Computed values

Task: estimate the GGA-PBEsol result for La₂CoO₄ (space group #139) (+2.4% biaxial strain in the (001) plane).
Answer: out-of-plane strain normal to (001) -1.940 %